P63/mmc Ti(0001) on Pbcn MgNb2O6(010), fit 2 was studied in r2SCAN+rVV10 with HSE06 band edges (remark: this method failed a lab check: a barrier's change between two metals on one substrate), where its electron injection barrier equals 0.814 eV and its hole injection barrier equals 4.37 eV.

Within r2SCAN+rVV10 with HSE06 band edges, a film of cubic CdSe (110) on cubic SiGe (110) is found to have a valence band offset ΔEv (positive if lower in the substrate) of -1.30 eV and a conduction band offset ΔEc (positive if lower in the substrate) of -0.919 eV.

Within r2SCAN+rVV10, cubic ZnSe (111)A deposited on rhombohedral Bi2Se3 (0001) is found to have a W_sep of 0.382 J m⁻², a minimum interfacial distance of 2.79 Å and an interface dipole barrier of 0.370 eV.

PbI2 on PtSSe was studied in r2SCAN+rVV10 with HSE06 band edges (remark: this method failed a lab check: barrier for holes), where its valence band offset ΔEv (positive if lower in the top layer) equals 0.786 eV.

Within r2SCAN+rVV10, pyroxene-type BiGaO3 (001) deposited on cubic CaO (100) is found to have a W_sep of 0.607 J m⁻², a minimum interfacial distance of 2.29 Å and an interface dipole barrier of 1.87 eV.

Within r2SCAN+rVV10 with HSE06 band edges, the ZrSe2/WSe2 vdW heterojunction is found to have a conduction band offset ΔEc (positive if lower in the bottom layer) of -1.36 eV.

monoclinic LuTaO4 (010) deposited on hexagonal MoSe2 (0001) was studied in r2SCAN+rVV10, where its W_sep equals 0.282 J m⁻², its minimum interfacial distance equals 3.08 Å and its interface dipole barrier equals -0.0276 eV.

Within r2SCAN+rVV10, rhombohedral La4Ti3O12 (01-12) deposited on rhombohedral MoS2 (0001), coincidence cell 2 is found to have a W_sep of 0.456 J m⁻², a minimum interfacial distance of 2.99 Å and an interface dipole barrier of -0.403 eV.

Within r2SCAN+rVV10, Fm-3m Cu(111) on R-3m TlErS2(0001) (remark: this method failed a lab check: work of separation) is found to have a W_sep of 0.629 J m⁻².

Within r2SCAN+rVV10, rhombohedral Bi3Se4 (0001) deposited on cubic MgPd (111) is found to have a W_sep of 1.37 J m⁻², a minimum interfacial distance of 2.67 Å and a work function difference (film minus the substrate) of 0.505 eV.

Within r2SCAN+rVV10 with HSE06 band edges, a film of hexagonal AlN (10-10) on cubic CsAu (100) is found to have a valence band offset ΔEv (positive if lower in the substrate) of -1.33 eV and a conduction band offset ΔEc (positive if lower in the substrate) of 3.24 eV.

Within a dielectric-dependent hybrid with spin–orbit coupling, the SrGe0.5Ti0.5O3/Na0.5K0.5NbO3 interface (substrate: SrTiO3(001)) is found to have a valence band offset ΔEv (positive if lower in the second layer) of 0.139 eV, a calculated band gap of the first layer of 4.63 eV and a calculated band gap of the second layer of 3.11 eV.

Sn (100) deposited on In2O3 (0001) (corundum type) was studied in r2SCAN+rVV10, where its interfacial distance equals 2.18 Å.

hexagonal MoN (11-20) deposited on rhombohedral ZrCl2 (0001) was studied in r2SCAN+rVV10, where its minimum interfacial distance equals 2.80 Å and its interface dipole barrier equals 0.562 eV.

Within r2SCAN+rVV10, cubic Ir3Ge7 (110) deposited on cubic BeSe (110) is found to have a minimum interfacial distance of 2.38 Å and an interface dipole barrier of -0.0562 eV.

Within DFT (r2SCAN), the (210) surface of MnCo [Pm-3m] is found to have an E_vac − EF of 4.0 eV.